Calculated properties

formula, space group, system, functional, theoretical minimum direct band gap [eV], experiment
Si-I, -, -, optB86b-vdW, 2.581, "smallest direct gap = 3.5 eV (single crystal, approximate)"
GeSSe, -, "sheet, on the lattice of SnSSe", DFT-PBE, 0.730, -
Zn2InAl3O8, R-3m, -, DFT-PBE, 3.008, -
monoclinic Al2 Ga1 In1 N4, "Pm, no. 6", -, HSE06@PBE, 2.854, -